Task: estimate the HSE result for tetragonal CuHgMnSe₄Sn (I4̄).
Answer: computed least direct gap 0.51 eV and computed band gap with spin-orbit coupling 0.41 eV

Q: What does r²SCAN give for hexagonal AsSc (P6₃/mmc)?
A: The mean Bader charge (Sc) is 1.67 e and the mean Bader charge (As) is -1.67 e.

Task: estimate the r²SCAN result for tetragonal AlPd₂Zr (P4/mmm).
Answer: volume 16 Å³/atom

Q: What does r2SCAN+rVV10 give for tetragonal Cu₂MgSnTe₄ (I4̄)?
A: The gap slope with pressure is 20.9 meV/GPa, the computed gap slope with log volume is -1.04 eV, the computed least direct gap slope with log volume is -1.97 eV and the hydrostatic bulk modulus is 49.8 GPa.

Task: estimate the r²SCAN result for monoclinic CuF₉Pd₂Rb₃ (C2/m).
Answer: computed least direct gap 0.99 eV

Q: What does r2SCAN+U give for triclinic CaO₇P₂V (P1̄)?
A: The bulk over shear modulus is 1.65, the longitudinal sound speed is 6.51 km/s, the transverse sound speed is 3.77 km/s, the mean sound speed is 4.18 km/s, the Debye temperature is 550 K and the minimum lattice thermal conductivity is 1.5 W/(m K).

Q: What does r2SCAN+rVV10 give for monoclinic I₄IrRa₄ (C2/m)?
A: The nearest neighbours (Ra–Ir) is 3.03 Å and the nearest neighbours (Ra–I) is 3.57 Å.

Task: estimate the r²SCAN result for tetragonal GaMoRh₆ (P4/mmm).
Answer: bulk modulus 266 GPa